First-principles data

cubic BiTiCa₂O₆ in No. 225, on the lattice of Sr2TiBiO6
functional: DFT-r2SCAN
DOS within ~0.2 eV of E_F: 0.187 states/eV per atom

L12 AgCu₃ in No. 221
functional: AM05
DOS within ~0.2 eV of E_F: 0.276 states/eV per atom
modulus of rigidity (Hill average): 52.01 GPa
Hill Young's modulus E_H: 140.7 GPa
elastic tensor component C11: 184.6 GPa
elastic tensor component C12: 145.9 GPa
Poisson's ratio (Hill): 0.352

rhombohedral Ga₃InP₂Sb₂ in No. 160
functional: DFT-PBE
DOS within ~0.2 eV of E_F: 0.035 states/eV per atom

orthorhombic Sn₃CdO₄ in No. 25, at 6 GPa
functional: r2SCAN+D3(BJ)
remark: doubtful
DOS within ~0.2 eV of E_F: 0.089 states/eV per atom

cubic AlGaAu in No. 216
functional: DFT-r2SCAN
DOS within ~0.2 eV of E_F: 0.279 states/eV per atom
mean magnitude of the group velocity on the Fermi surface: 12.05 10⁵ m/s
modulus of rigidity (Hill average): 31.75 GPa
Hill Young's modulus E_H: 86.95 GPa
elastic tensor component C11: 137.5 GPa
elastic tensor component C12: 97.72 GPa

ZrSiN2 in Pmmn
functional: DFT (LDA)
DOS within ~0.2 eV of E_F: 0.208 states/eV per atom

GaB4N4P in R3m
functional: DFT (LDA)
DOS within ~0.2 eV of E_F: 0.051 states/eV per atom

MoNi4 in I4/m, +1.5% biaxial strain in the (001) plane
functional: DFT-r2SCAN
DOS within ~0.2 eV of E_F: 0.983 states/eV per atom

hexagonal NbV₂N₃ in No. 174, +0.75% biaxial strain in the (0001) plane
functional: rSCAN
DOS within ~0.2 eV of E_F: 0.260 states/eV per atom
energy relative to the unstrained structure: 2.145 meV atom⁻¹
average in-plane normal stress (+ tensile, − compressive): 5.092 GPa

rhombohedral Mn₄WVCr₂ in No. 166
functional: DFT (LDA)
DOS within ~0.2 eV of E_F: 1.343 states/eV per atom

cubic CoEu₃O₄ in No. 221
functional: PBEsol+U
DOS within ~0.2 eV of E_F: 1.097 states/eV per atom
spin polarization P close to the Fermi level: 31.53 %
maximum site-projected spin moment: 6.584 Bohr magnetons

CuCl2 in P4/mmm
functional: DFT-r2SCAN
remark: doubtful
DOS within ~0.2 eV of E_F: 0.516 states/eV per atom

monoclinic CoRuSi₂ in No. 4
functional: DFT-PBE
remark: doubtful: the average over energy may be far from the value at the Fermi level itself, and can even change the other way
DOS within ~0.2 eV of E_F: 0.465 states/eV per atom
spin polarization P close to the Fermi level: -15.36 %

monoclinic CoMnB₂ in No. 11
functional: DFT-PBE
DOS within ~0.2 eV of E_F: 0.643 states/eV per atom
spin polarization P close to the Fermi level: -47.42 %
maximum site-projected spin moment: 1.508 Bohr magnetons

K2TaBiO6 in P4/mmm
functional: revTPSS
DOS within ~0.2 eV of E_F: 0.246 states/eV per atom

HfSn₂Te₄Se₂, two-dimensional crystal
functional: DFT-PBEsol
DOS within ~0.2 eV of E_F: 0.244 states/eV per atom

monoclinic NbInP₂I₂ in No. 10
functional: r2SCAN+rVV10
remark: doubtful
DOS within ~0.2 eV of E_F: 0.486 states/eV per atom

rhombohedral AlGaNAs in No. 160
functional: revPBE
DOS within ~0.2 eV of E_F: 0.150 states/eV per atom

Ti₃ZrTe₄P₂, two-dimensional crystal, +3% biaxial strain in its plane
functional: DFT-PBEsol
DOS within ~0.2 eV of E_F: 0.391 states/eV per atom
energy relative to the unstrained structure: 17.72 meV atom⁻¹
mean normal membrane stress (tension positive): 4.107 N/m

monoclinic TiZrSiGe in No. 6
functional: DFT-PBEsol
DOS within ~0.2 eV of E_F: 0.270 states/eV per atom

HfSnSe4 in Cmmm
functional: DFT (LDA)
DOS within ~0.2 eV of E_F: 0.201 states/eV per atom

cubic AlZn in No. 227, on the lattice of LiAl
functional: rSCAN
remark: doubtful
DOS within ~0.2 eV of E_F: 0.343 states/eV per atom

hexagonal SnMn₃ in No. 194, no spin
functional: AM05
DOS within ~0.2 eV of E_F: 2.475 states/eV per atom
energy difference ΔE with respect to the ferromagnetically initialised state: 181.8 meV per Mn atom

rhombohedral PbSn₂Si in No. 160, on the lattice of Sn2GeSi
functional: DFT-r2SCAN
remark: doubtful
DOS within ~0.2 eV of E_F: 0.056 states/eV per atom